| crystal | symmetry | system | theory | remark | result |
|---|---|---|---|---|---|
| Hf2SSeTe2 | P3m1 | neutral point defect H_i, 24-atom supercell, elemental reference states | PBE+D3(BJ) | - | E_f 0.8 eV |
| CaPdAuSi2 | F222 | - | PET-MAD-S 1.6 (machine-learned potential) | - | formation energy referenced to the I4/mmm phases of CaPd2Si2 and CaAu2Si2 -8.711 meV/atom |
| HfZrSe4 | C2/m | sheet, 2 layers | HSE | - | E_vac − E_VBM 5.9 eV |
| alpha′-Ag3In | Pm-3m | (111) surface plane, 14.7 Å thick layer | LDA | doubtful | density of states within about 0.2 eV of the Fermi energy 0.452 states/eV per atom |